Relaxed structures from a DFT study of Ru substituting for Al at the coincidence interface of Al-terminated θ-CuAl2(001) with O-terminated α-quartz SiO2(0001)

They can include metastable forms and reference structures, such as a clean host or a free molecule. Learned potentials proposed many of the starting structures, and made any amorphous part.

A periodic cell (Al59Cu30O60RuSi25), relaxed in r2SCAN with the first 33 atoms held:
175
Lattice="6.0007 6.0007 0 -12.0015 6.0007 0 0.1169 0.6609 22.6178" pbc="T T T"
Al 0.619 3.66 0.053
Al -5.55 5.508 0.087
Al 3.239 3.536 0.199
Al -7.924 4.222 0.271
Cu -5.971 8.107 0.367
Cu 0.267 1.267 0.821
Al 4.254 6.035 0.824
Al -0.19 6.169 0.822
Cu -5.81 2.96 0.87
Al -7.875 6.956 1.012
Cu -3.74 4.125 1.244
Al -4.161 9.247 1.242
Si 0.973 8.276 19.82
Si -8.948 5.575 20.029
Si -3.844 6.82 20.084
Si -0.735 3.488 20.204
Si -7.188 10.127 20.227
O -0.461 8.734 20.315
O -10.153 6.341 20.795
O -2.442 6.659 20.939
O -5.091 6.608 21.023
O 2.003 7.923 21.016
O -8.457 9.69 21.11
O -2.273 10.514 21.092
O 0.512 3.317 21.195
O -2.027 3.926 21.155
Al -1.923 8.589 21.187
O -5.868 10.186 21.176
Cu -9.641 8.009 22.038
Al -5.25 11.638 22.083
Al -3.192 2.905 22.272
Al -2.028 5.475 22.258
Cu 2.129 6.307 22.436
Cu -2.006 7.808 1.095
Cu -9.871 5.683 1.417
Cu -1.149 3.626 1.754
Cu -4.209 6.752 1.775
Cu 1.929 7.045 1.814
Cu -7.158 9.684 1.949
Al -2.242 5.677 2.879
Al 0.841 4.796 3.004
Al -5.21 4.775 3.106
Al -6.138 7.692 3.121
Al -0.216 7.721 3.114
Al -0.298 1.637 3.151
Al 2.741 2.848 3.212
Al -3.218 2.854 3.276
Al 3.783 5.632 3.333
Al -8.079 5.733 3.296
Al -3.016 8.562 3.349
Al -5.053 10.492 3.371
Cu -10.2 6.69 4.127
Cu -1.12 3.751 4.245
Cu -7.099 3.718 4.251
Cu 1.816 6.737 4.292
Cu -4.159 6.683 4.376
Cu -7.15 9.673 4.409
Al -2.075 1.662 5.485
Al 0.931 2.688 5.457
Al -5.07 2.777 5.474
Al -3.143 4.698 5.498
Al -6.184 5.782 5.515
Al -0.172 5.755 5.48
Al -8.161 7.662 5.497
Al -3.203 10.586 5.503
Al -6.218 11.759 5.513
Al 2.761 4.607 5.62
Al -2.102 7.606 5.621
Al -5.14 8.708 5.613
Cu -1.061 3.698 6.624
Cu -10.148 6.627 6.644
Cu -1.117 9.703 6.617
Cu 1.918 6.686 6.736
Cu -4.171 6.7 6.836
Cu -7.226 9.703 6.845
Al -7.949 5.821 7.666
Al -0.153 7.521 7.721
Al -3.033 2.729 7.797
Al -4.985 4.568 7.815
Al -5.207 10.588 7.84
Al 0.995 4.64 7.893
Al -2.149 5.688 7.943
Al -0.006 1.704 7.979
Al 3.949 5.817 7.959
Al -3.166 8.717 7.981
Al -6.097 7.839 8.096
Al -9.107 8.496 8.152
Cu -0.995 9.489 8.899
Cu -1.11 3.731 8.998
Cu -10.1 6.287 9.043
Cu 2.016 6.914 9.226
Cu -4.11 6.757 9.377
Cu -7.271 9.842 9.415
Ru -7.666 7.046 9.809
Al -8.55 4.744 10.143
Al -5.883 5.279 10.249
Al 0.52 8.432 10.35
Al 0.744 3.86 10.461
Al -2.172 7.91 10.463
Al -2.378 2.451 10.558
Al -5.551 11.061 10.612
Al -1.666 5.278 10.841
Al 3.383 5.565 10.79
Al -10.178 7.645 11.006
Al -5.701 8.036 10.999
O -5.306 3.92 11.52
O -2.511 9.546 11.556
O -2.724 3.942 11.74
O 4.187 7.109 11.692
O -5.006 9.657 11.72
O -0.121 4.92 11.79
O -11.361 6.433 11.87
O -8.724 7.401 11.922
O 2.381 5.322 12.209
Si -4.105 4.129 12.62
O -6.202 7.586 12.636
Si -3.682 9.538 12.695
Si -0.635 0.829 12.815
Si 0.969 5.394 12.931
Si -7.713 7.753 13.117
O -4.236 5.607 13.219
O -3.494 8.136 13.448
O 0.48 6.837 13.515
O -0.375 2.177 13.622
O -8.05 9.259 13.631
O -3.634 10.786 13.692
O -4.173 3.036 13.796
O 5.118 5.592 13.807
O 0.995 4.343 14.162
Si -3.829 6.78 14.255
O -8.009 6.776 14.372
Si 1.073 7.863 14.629
Si -7.373 10.291 14.652
Si 0.067 3.197 14.797
Si -8.846 5.529 14.905
O -2.482 6.266 14.989
O -4.969 7.09 15.345
O -1.263 3.899 15.362
O -6.16 9.501 15.402
O -7.82 4.456 15.51
O 2.142 7.044 15.505
O -0.07 8.508 15.575
O 3.591 4.804 15.763
O 0.869 2.398 15.929
O -9.928 6.037 15.986
Si -1.973 5.167 16.064
Si -5.641 8.231 16.275
Si 2.742 5.939 16.525
Si -0.873 9.594 16.474
O -3.241 4.514 16.81
Si -10.496 7.263 16.882
O -0.937 5.948 17.021
O -6.812 7.468 17.087
O -5.831 4.565 17.238
O 1.556 5.153 17.307
O -4.51 8.805 17.279
O 3.719 6.777 17.491
O -1.88 8.894 17.549
O -11.659 6.67 17.828
O -9.309 7.941 17.755
Si -4.375 4.641 17.943
Si 0.245 5.696 18.103
Si -3.31 9.216 18.241
Si -7.799 7.788 18.335
Si 4.913 6.802 18.573
O -4.057 6.056 18.683
O -3.435 10.747 18.715
O 0.746 7.041 18.801
O -4.261 3.453 19.002
O -7.138 9.117 18.962
O -0.378 4.666 19.162
O -1.146 2.187 19.377
O -7.845 6.633 19.474
O 4.67 5.621 19.623
O -3.409 8.39 19.679

A periodic cell (Al59Cu30O60RuSi25), relaxed in r2SCAN with the first 33 atoms held:
175
Lattice="6.0007 6.0007 0 -12.0015 6.0007 0 0.1169 0.6609 22.6178" pbc="T T T"
Al 0.619 3.66 0.053
Al -5.55 5.508 0.087
Al 3.239 3.536 0.199
Al -7.924 4.222 0.271
Cu -5.971 8.107 0.367
Cu 0.267 1.267 0.821
Al 4.254 6.035 0.824
Al -0.19 6.169 0.822
Cu -5.81 2.96 0.87
Al -7.875 6.956 1.012
Cu -3.74 4.125 1.244
Al -4.161 9.247 1.242
Si 0.973 8.276 19.82
Si -8.948 5.575 20.029
Si -3.844 6.82 20.084
Si -0.735 3.488 20.204
Si -7.188 10.127 20.227
O -0.461 8.734 20.315
O -10.153 6.341 20.795
O -2.442 6.659 20.939
O -5.091 6.608 21.023
O 2.003 7.923 21.016
O -8.457 9.69 21.11
O -2.273 10.514 21.092
O 0.512 3.317 21.195
O -2.027 3.926 21.155
Al -1.923 8.589 21.187
O -5.868 10.186 21.176
Cu -9.641 8.009 22.038
Al -5.25 11.638 22.083
Al -3.192 2.905 22.272
Al -2.028 5.475 22.258
Cu 2.129 6.307 22.436
Cu -2.01 7.808 1.08
Cu -9.873 5.682 1.414
Cu -1.136 3.584 1.752
Cu -4.189 6.737 1.76
Cu 1.949 7.045 1.8
Cu -7.152 9.671 1.955
Al -2.216 5.632 2.901
Al 0.846 4.776 3.005
Al -5.222 4.765 3.066
Al -6.13 7.664 3.111
Al -0.193 7.678 3.103
Al -0.268 1.608 3.161
Al -9.247 8.824 3.208
Al -3.163 2.842 3.267
Al 3.812 5.601 3.335
Al -8.066 5.703 3.272
Al -3.02 8.527 3.344
Al -5.048 10.479 3.384
Cu -10.172 6.67 4.137
Cu -7.087 3.68 4.195
Cu -1.083 3.697 4.288
Cu 1.852 6.729 4.262
Cu -4.155 6.638 4.351
Cu -7.146 9.631 4.426
Al -5.028 2.811 5.412
Al -2.052 1.659 5.497
Al 0.951 2.666 5.463
Al -3.089 4.661 5.502
Al -6.16 5.708 5.501
Al -0.113 5.677 5.471
Al -2.082 7.497 5.536
Al -8.134 7.601 5.504
Al -3.193 10.577 5.475
Al -6.22 11.722 5.501
Al 2.731 4.621 5.614
Al -5.133 8.669 5.617
Cu -1.126 9.648 6.56
Cu -10.157 6.622 6.657
Cu 1.945 6.747 6.694
Cu -0.988 3.639 6.766
Cu -4.186 6.658 6.813
Cu -7.26 9.648 6.843
Al -0.19 7.591 7.523
Al -8.011 5.685 7.664
Al -5.222 10.565 7.846
Al -0.142 1.461 7.9
Al -2.96 2.72 7.89
Al -5.031 4.527 7.851
Al -3.171 8.68 7.878
Al -2.272 5.489 7.962
Al -6.234 7.669 8.032
Al -9.359 8.679 8.013
Al 3.75 5.69 8.066
Al 0.737 5.037 8.169
Cu -1.067 9.463 8.909
Cu -10.061 6.327 9.065
Cu 1.886 7.018 9.24
Cu -0.716 3.432 9.336
Cu -4.238 6.77 9.371
Cu -7.308 9.724 9.351
Ru -0.884 6.565 9.589
Al -8.555 4.803 10.19
Al -6 5.246 10.279
Al -8.197 7.439 10.252
Al -2.48 8.015 10.541
Al 1.025 1.956 10.611
Al -2.517 2.329 10.618
Al 0.359 8.373 10.551
Al -5.643 11.078 10.55
Al -5.701 8.248 10.725
Al 3.06 5.529 10.789
Al -1.493 4.904 11.171
O -5.468 3.865 11.642
O -2.673 9.571 11.605
O -2.916 3.819 11.7
O -11.681 6.538 11.684
O -9.446 8.045 11.692
O -5.187 9.705 11.821
O 3.851 7.001 11.893
O -7.013 7.721 11.887
O 1.924 5.053 11.989
Si -4.209 4.109 12.663
O -0.698 4.859 12.678
Si -3.84 9.549 12.747
Si -0.806 0.852 12.839
Si -8.286 8.049 12.849
Si 0.777 5.308 13.069
O -4.317 5.63 13.179
O -3.667 8.115 13.44
O -0.384 2.194 13.597
O 0.642 6.869 13.556
O -8.184 9.459 13.585
O -3.772 10.743 13.793
O -4.169 3.126 13.926
O 5.159 5.632 13.878
O -8.393 6.915 13.989
Si -3.884 6.745 14.269
O 1.108 4.33 14.35
Si 1.082 7.909 14.697
Si -7.412 10.345 14.678
Si 0.057 3.197 14.813
Si -8.885 5.628 14.822
O -2.535 6.257 14.992
O -7.653 4.726 15.337
O -5.051 7.053 15.339
O -6.229 9.444 15.329
O -1.27 3.882 15.407
O -0.143 8.565 15.538
O 2.106 7.13 15.654
O 3.602 4.857 15.823
O 0.792 2.315 15.937
O -9.823 6.075 16.046
Si -1.99 5.159 16.065
Si -5.717 8.212 16.258
Si -0.903 9.726 16.375
Si 2.713 5.964 16.592
O -3.266 4.518 16.808
Si -10.518 7.255 16.919
O -0.963 5.965 17.019
O -6.931 7.484 17.035
O -5.854 4.595 17.244
O 1.534 5.138 17.34
O -4.617 8.806 17.283
O -2.011 9.049 17.359
O 3.694 6.782 17.563
O -11.669 6.597 17.836
O -9.382 7.987 17.82
Si -4.394 4.643 17.944
Si 0.215 5.702 18.107
Si -3.381 9.246 18.2
Si -7.851 7.807 18.338
Si 4.918 6.789 18.597
O -4.072 6.052 18.687
O -3.498 10.754 18.737
O 0.729 7.043 18.802
O -4.272 3.452 18.995
O -7.147 9.119 18.956
O -0.415 4.68 19.168
O -1.11 2.183 19.377
O -7.853 6.625 19.449
O -3.388 8.375 19.62
O 4.664 5.627 19.661

A periodic cell (Al59Cu30O60RuSi25), relaxed in r2SCAN with the first 33 atoms held:
175
Lattice="6.0007 6.0007 0 -12.0015 6.0007 0 0.1169 0.6609 22.6178" pbc="T T T"
Al 0.619 3.66 0.053
Al -5.55 5.508 0.087
Al 3.239 3.536 0.199
Al -7.924 4.222 0.271
Cu -5.971 8.107 0.367
Cu 0.267 1.267 0.821
Al 4.254 6.035 0.824
Al -0.19 6.169 0.822
Cu -5.81 2.96 0.87
Al -7.875 6.956 1.012
Cu -3.74 4.125 1.244
Al -4.161 9.247 1.242
Si 0.973 8.276 19.82
Si -8.948 5.575 20.029
Si -3.844 6.82 20.084
Si -0.735 3.488 20.204
Si -7.188 10.127 20.227
O -0.461 8.734 20.315
O -10.153 6.341 20.795
O -2.442 6.659 20.939
O -5.091 6.608 21.023
O 2.003 7.923 21.016
O -8.457 9.69 21.11
O -2.273 10.514 21.092
O 0.512 3.317 21.195
O -2.027 3.926 21.155
Al -1.923 8.589 21.187
O -5.868 10.186 21.176
Cu -9.641 8.009 22.038
Al -5.25 11.638 22.083
Al -3.192 2.905 22.272
Al -2.028 5.475 22.258
Cu 2.129 6.307 22.436
Cu -2.011 7.809 1.099
Cu -9.868 5.679 1.392
Cu -1.14 3.599 1.748
Cu -4.207 6.751 1.764
Cu 1.937 7.026 1.814
Cu -7.147 9.701 1.948
Al -2.246 5.662 2.869
Al 0.864 4.774 2.988
Al -5.195 4.76 3.087
Al -6.133 7.702 3.109
Al -0.224 7.684 3.114
Al -0.255 1.642 3.162
Al -9.229 8.845 3.238
Al -3.199 2.841 3.259
Al 3.815 5.649 3.339
Al -8.099 5.738 3.282
Al -3.049 8.561 3.36
Al -5.046 10.532 3.371
Cu -7.101 3.707 4.187
Cu -1.112 3.746 4.226
Cu -10.173 6.711 4.197
Cu 1.833 6.737 4.279
Cu -4.17 6.671 4.372
Cu -7.13 9.685 4.413
Al -5.069 2.794 5.442
Al -0.151 5.75 5.449
Al -6.2 5.752 5.442
Al -2.049 1.666 5.481
Al 0.939 2.723 5.477
Al -3.145 4.699 5.482
Al -8.118 7.668 5.514
Al -3.203 10.611 5.504
Al -6.18 11.763 5.543
Al 2.765 4.64 5.621
Al -2.096 7.566 5.577
Al -5.122 8.711 5.599
Cu -1.066 3.73 6.61
Cu -1.145 9.665 6.552
Cu -10.104 6.673 6.719
Cu 1.903 6.736 6.709
Cu -7.208 9.725 6.844
Cu -4.184 6.691 6.855
Al -7.904 5.832 7.648
Al -0.14 7.622 7.746
Al -3.075 2.785 7.763
Al -5.036 4.564 7.8
Al -2.076 5.744 7.861
Al 3.942 5.906 7.889
Al -3.125 8.73 7.924
Al -5.144 10.664 7.873
Al -0.037 1.749 7.96
Al 0.874 4.807 7.959
Al -9.289 8.771 7.997
Al -5.93 8.047 8.16
Cu -1.053 9.608 8.857
Cu -1.184 3.764 8.988
Cu -9.965 6.389 9.125
Cu 2.001 6.997 9.184
Cu -7.291 10.002 9.335
Cu -3.845 6.795 9.41
Ru -6.257 6.047 9.486
Al -7.977 7.667 10.04
Al 0.653 8.764 10.206
Al -8.251 4.923 10.357
Al -2.009 8.013 10.426
Al 0.617 3.898 10.495
Al -2.386 2.467 10.575
Al -5.434 10.939 10.601
Al 3.327 5.596 10.708
Al -1.772 5.313 10.844
Al -10.443 7.658 11.074
Al -5.468 7.696 11.158
O 4.156 7.075 11.696
O -4.918 9.489 11.652
O -2.387 9.607 11.652
O -5.299 3.465 11.796
O -2.75 3.939 11.757
O -0.213 4.998 11.795
O -8.771 7.689 11.778
O -11.401 6.316 11.929
O 2.301 5.253 12.089
Si -4.117 3.989 12.71
O -6.31 7.584 12.694
Si -3.632 9.435 12.685
Si -0.695 0.774 12.839
Si 0.937 5.417 12.9
Si -7.822 7.813 13.108
O -4.331 5.503 13.244
O -3.487 7.972 13.329
O 0.562 6.874 13.507
O -0.378 2.14 13.602
O -8.135 9.268 13.725
O -3.74 10.591 13.784
O 5.033 5.584 13.874
O -3.959 3.015 14.002
O 0.966 4.34 14.113
O -8.291 6.736 14.196
Si -3.828 6.671 14.236
Si 1.134 7.852 14.676
Si -7.398 10.273 14.73
Si 0.096 3.161 14.771
Si -8.917 5.449 14.892
O -2.465 6.155 14.939
O -4.92 7.085 15.345
O -1.21 3.822 15.429
O -6.152 9.471 15.398
O -7.743 4.516 15.455
O 2.091 6.941 15.582
O -0.056 8.51 15.563
O 0.965 2.346 15.841
O 3.612 4.748 15.891
O -9.932 5.944 16.038
Si -1.942 5.11 16.065
Si -5.617 8.211 16.274
Si -0.847 9.616 16.443
Si 2.729 5.884 16.613
O -3.207 4.491 16.839
Si -10.48 7.23 16.865
O -0.915 5.938 16.997
O -6.803 7.455 17.073
O -5.804 4.572 17.225
O -4.508 8.8 17.286
O 1.557 5.084 17.4
O 3.687 6.777 17.543
O -1.884 8.937 17.505
O -9.298 7.909 17.741
O -11.68 6.694 17.796
Si -4.358 4.638 17.948
Si 0.232 5.692 18.119
Si -3.302 9.224 18.235
Si -7.788 7.777 18.328
Si 4.914 6.806 18.579
O -4.054 6.059 18.68
O -3.445 10.748 18.721
O 0.738 7.051 18.788
O -4.262 3.458 19.014
O -7.144 9.114 18.958
O -0.426 4.693 19.183
O -1.136 2.19 19.379
O -7.838 6.625 19.47
O 4.694 5.622 19.629
O -3.392 8.388 19.669

A periodic cell (Al59Cu30O60RuSi25), relaxed in r2SCAN with the first 33 atoms held:
175
Lattice="6.0007 6.0007 0 -12.0015 6.0007 0 0.1169 0.6609 22.6178" pbc="T T T"
Al 0.619 3.66 0.053
Al -5.55 5.508 0.087
Al 3.239 3.536 0.199
Al -7.924 4.222 0.271
Cu -5.971 8.107 0.367
Cu 0.267 1.267 0.821
Al 4.254 6.035 0.824
Al -0.19 6.169 0.822
Cu -5.81 2.96 0.87
Al -7.875 6.956 1.012
Cu -3.74 4.125 1.244
Al -4.161 9.247 1.242
Si 0.973 8.276 19.82
Si -8.948 5.575 20.029
Si -3.844 6.82 20.084
Si -0.735 3.488 20.204
Si -7.188 10.127 20.227
O -0.461 8.734 20.315
O -10.153 6.341 20.795
O -2.442 6.659 20.939
O -5.091 6.608 21.023
O 2.003 7.923 21.016
O -8.457 9.69 21.11
O -2.273 10.514 21.092
O 0.512 3.317 21.195
O -2.027 3.926 21.155
Al -1.923 8.589 21.187
O -5.868 10.186 21.176
Cu -9.641 8.009 22.038
Al -5.25 11.638 22.083
Al -3.192 2.905 22.272
Al -2.028 5.475 22.258
Cu 2.129 6.307 22.436
Cu -2.002 7.809 1.074
Cu -9.868 5.681 1.414
Cu -4.181 6.747 1.749
Cu -1.161 3.569 1.768
Cu 1.936 7.029 1.835
Cu -7.175 9.665 1.963
Al -2.23 5.64 2.884
Al 0.823 4.775 3.007
Al -5.228 4.77 3.071
Al -6.119 7.677 3.099
Al -0.205 7.657 3.141
Al -0.278 1.605 3.172
Al 2.737 2.842 3.247
Al -3.259 2.857 3.314
Al 3.801 5.617 3.344
Al -8.046 5.709 3.288
Al -3.018 8.539 3.325
Al -5.055 10.49 3.377
Cu -10.165 6.672 4.155
Cu -1.091 9.668 4.194
Cu -1.147 3.696 4.269
Cu -4.157 6.664 4.319
Cu 1.833 6.722 4.324
Cu -7.138 9.642 4.426
Al -2.077 1.623 5.524
Al 0.933 2.66 5.482
Al -3.2 4.686 5.522
Al -0.153 5.684 5.458
Al -2.062 7.51 5.547
Al -8.055 7.568 5.505
Al -3.181 10.586 5.49
Al -5.069 2.778 5.568
Al 2.791 4.581 5.63
Al -6.051 5.618 5.573
Al -5.114 8.692 5.596
Al -6.19 11.734 5.559
Cu -1.096 3.65 6.645
Cu -1.171 9.578 6.554
Cu -10.093 6.613 6.665
Cu -4.115 6.749 6.765
Cu 1.909 6.652 6.766
Cu -7.173 9.649 6.861
Ru -4.879 4.485 7.729
Al -7.84 5.704 7.661
Al 0.941 4.599 7.793
Al -0.25 7.409 7.778
Al -3.143 2.745 7.886
Al -3.129 8.682 7.905
Al -5.121 10.564 7.858
Al 0.015 1.625 8.018
Al 3.981 5.761 7.988
Al -9.162 8.584 8.001
Al -2.383 5.478 8.061
Al -6.046 7.74 8.054
Cu -1.02 9.458 8.837
Cu -1.03 3.661 9.026
Cu -9.942 6.319 9.075
Cu 1.965 6.635 9.247
Cu -4.073 6.831 9.328
Cu -7.154 9.715 9.423
Al 0.923 8.764 9.909
Al -5.857 5.343 10.011
Al -8.487 4.647 10.136
Al -7.887 7.252 10.056
Al 0.902 4.139 10.395
Al -2.021 7.844 10.387
Al -2.313 2.45 10.59
Al -5.481 11.101 10.587
Al -1.606 5.261 10.886
Al 3.389 5.503 10.872
Al -5.501 8.145 10.853
Al -10.354 7.796 10.954
O -5.201 4.013 11.337
O -2.391 9.501 11.581
O 4.207 7.105 11.704
O -8.732 7.555 11.746
O -4.889 9.722 11.694
O -2.66 3.957 11.784
O -0.042 4.988 11.799
O -11.341 6.497 11.857
O 2.45 5.413 12.37
O -6.241 7.639 12.394
Si -4.113 4.168 12.548
Si -3.586 9.545 12.686
Si -0.617 0.847 12.824
Si 0.993 5.434 12.996
Si -7.703 7.83 12.991
O -4.261 5.635 13.184
O -3.512 8.149 13.457
O -0.362 2.189 13.637
O 0.426 6.841 13.587
O -8.023 9.305 13.571
O -4.254 3.069 13.715
O -3.577 10.796 13.681
O 5.19 5.599 13.806
O 0.992 4.351 14.197
O -7.995 6.81 14.202
Si -3.854 6.785 14.242
Si 1.052 7.918 14.623
Si -7.374 10.321 14.633
Si 0.045 3.22 14.818
Si -8.803 5.596 14.858
O -2.524 6.279 15.003
O -1.3 3.92 15.341
O -5.024 7.104 15.303
O -6.194 9.515 15.411
O -7.763 4.576 15.516
O 2.157 7.138 15.501
O -0.073 8.57 15.585
O 3.56 4.856 15.7
O -9.882 6.139 15.925
O 0.82 2.44 15.979
Si -2.003 5.177 16.066
Si -5.67 8.235 16.264
Si 2.731 5.99 16.494
Si -0.878 9.651 16.481
O -3.268 4.507 16.803
Si -10.501 7.293 16.884
O -0.971 5.952 17.032
O -6.853 7.474 17.064
O -5.848 4.591 17.293
O 1.537 5.197 17.259
O -4.537 8.794 17.275
O 3.727 6.779 17.482
O -1.915 8.929 17.509
O -11.652 6.641 17.808
O -9.329 7.967 17.779
Si -4.377 4.641 17.958
Si 0.234 5.704 18.093
Si -3.335 9.222 18.232
Si -7.811 7.794 18.336
Si 4.922 6.797 18.562
O -4.042 6.055 18.684
O -3.455 10.751 18.717
O 0.738 7.043 18.8
O -4.25 3.449 19.008
O -7.13 9.111 18.965
O -0.364 4.659 19.153
O -1.127 2.182 19.369
O -7.848 6.628 19.463
O 4.672 5.617 19.613
O -3.411 8.389 19.668

A periodic cell (Al59Cu30O60RuSi25), relaxed in r2SCAN with the first 33 atoms held:
175
Lattice="6.0007 6.0007 0 -12.0015 6.0007 0 0.1169 0.6609 22.6178" pbc="T T T"
Al 0.619 3.66 0.053
Al -5.55 5.508 0.087
Al 3.239 3.536 0.199
Al -7.924 4.222 0.271
Cu -5.971 8.107 0.367
Cu 0.267 1.267 0.821
Al 4.254 6.035 0.824
Al -0.19 6.169 0.822
Cu -5.81 2.96 0.87
Al -7.875 6.956 1.012
Cu -3.74 4.125 1.244
Al -4.161 9.247 1.242
Si 0.973 8.276 19.82
Si -8.948 5.575 20.029
Si -3.844 6.82 20.084
Si -0.735 3.488 20.204
Si -7.188 10.127 20.227
O -0.461 8.734 20.315
O -10.153 6.341 20.795
O -2.442 6.659 20.939
O -5.091 6.608 21.023
O 2.003 7.923 21.016
O -8.457 9.69 21.11
O -2.273 10.514 21.092
O 0.512 3.317 21.195
O -2.027 3.926 21.155
Al -1.923 8.589 21.187
O -5.868 10.186 21.176
Cu -9.641 8.009 22.038
Al -5.25 11.638 22.083
Al -3.192 2.905 22.272
Al -2.028 5.475 22.258
Cu 2.129 6.307 22.436
Cu -2.008 7.806 1.09
Cu -9.873 5.678 1.445
Cu -1.134 3.582 1.745
Cu -4.203 6.745 1.754
Cu 1.938 7.045 1.801
Cu -7.141 9.687 1.987
Al -2.225 5.638 2.85
Al 0.863 4.786 2.985
Al -5.202 4.753 3.065
Al -6.121 7.682 3.131
Al -0.205 7.686 3.12
Al -0.24 1.627 3.17
Al -3.172 2.83 3.256
Al -8.076 5.747 3.32
Al -2.994 8.536 3.349
Al -9.223 8.841 3.255
Al 3.855 5.629 3.37
Al -4.977 10.469 3.453
Cu -7.066 3.708 4.195
Cu -1.086 3.733 4.237
Cu -10.17 6.688 4.197
Cu -4.134 6.642 4.317
Cu 1.851 6.713 4.276
Cu -7.088 9.66 4.479
Al -6.169 5.773 5.447
Al -0.202 5.799 5.428
Al -2.047 1.654 5.486
Al 0.947 2.705 5.487
Al -5.037 2.771 5.451
Al -3.113 4.691 5.463
Al -8.139 7.671 5.53
Al -3.154 10.541 5.598
Al -6.176 11.735 5.617
Al 2.782 4.614 5.658
Al -2.156 7.665 5.689
Al -5.044 8.658 5.652
Cu -7.03 3.74 6.564
Cu -1.069 3.737 6.619
Cu -10.118 6.656 6.69
Cu 1.89 6.713 6.719
Cu -4.205 6.607 6.769
Cu -7.174 9.701 6.92
Al -3.098 2.775 7.737
Al -7.85 5.873 7.664
Al -0.212 7.613 7.705
Al -5 4.638 7.871
Al 0.853 4.789 7.934
Al -2.207 5.762 7.916
Ru -3.21 8.716 7.863
Al -4.977 10.494 7.913
Al -0.071 1.711 7.982
Al 3.923 5.813 7.99
Al -9.254 8.69 8.053
Al -5.922 7.874 8.177
Cu -0.946 9.64 8.847
Cu -1.212 3.758 8.985
Cu -10.114 6.473 9.089
Cu 1.95 6.959 9.192
Cu -4.138 6.674 9.444
Cu -7.286 9.759 9.446
Al -2.837 10.538 9.84
Al -8.015 7.22 10.086
Al -2.187 7.956 10.204
Al -6.046 5.35 10.305
Al 0.495 8.519 10.32
Al -2.495 2.463 10.547
Al 0.598 4.017 10.499
Al -5.62 11.11 10.606
Al 3.289 5.561 10.728
Al -1.879 5.301 10.776
Al -5.662 8.117 10.925
Al -10.473 7.776 11.059
O -2.56 9.517 11.405
O -5.429 3.943 11.568
O -2.843 3.956 11.725
O 4.046 7.109 11.708
O -5.018 9.715 11.713
O -0.332 5.065 11.784
O -8.836 7.552 11.805
O -11.488 6.468 11.909
O 2.177 5.299 12.068
O -6.328 7.665 12.51
Si -4.203 4.161 12.63
Si -3.648 9.545 12.614
Si -0.781 0.862 12.836
Si 0.819 5.46 12.891
Si -7.812 7.846 13.05
O -4.311 5.651 13.21
O -3.503 8.15 13.396
O 0.438 6.914 13.508
O -0.521 2.22 13.631
O -8.148 9.328 13.608
O -3.573 10.784 13.624
O -4.21 3.098 13.835
O 5.006 5.64 13.847
O 0.879 4.39 14.103
Si -3.842 6.811 14.231
O -8.093 6.839 14.272
Si 1.048 7.906 14.645
Si -7.451 10.316 14.666
Si 0.013 3.223 14.788
Si -8.843 5.553 14.851
O -2.501 6.263 14.956
O -4.978 7.148 15.32
O -6.222 9.516 15.372
O -1.27 3.909 15.463
O -7.763 4.541 15.465
O 2.126 7.062 15.486
O -0.087 8.528 15.613
O 0.908 2.402 15.834
O 3.526 4.793 15.801
O -9.929 6.029 15.944
Si -2.026 5.192 16.08
Si -5.684 8.26 16.257
Si 2.681 5.953 16.533
Si -0.902 9.636 16.473
O -3.325 4.54 16.772
Si -10.514 7.265 16.827
O -6.86 7.483 17.049
O -1.043 5.999 17.073
O -5.887 4.586 17.295
O 1.457 5.174 17.258
O -4.583 8.841 17.289
O 3.644 6.773 17.527
O -1.955 8.931 17.493
O -11.72 6.69 17.729
O -9.347 7.927 17.74
Si -4.41 4.649 17.953
Si 0.18 5.721 18.104
Si -3.362 9.232 18.235
Si -7.83 7.791 18.318
Si 4.89 6.806 18.552
O -4.062 6.057 18.684
O -3.472 10.757 18.724
O 0.732 7.045 18.799
O -4.262 3.45 18.994
O -7.167 9.115 18.956
O -0.401 4.674 19.166
O -1.135 2.187 19.366
O -7.854 6.628 19.45
O 4.698 5.618 19.605
O -3.417 8.389 19.666
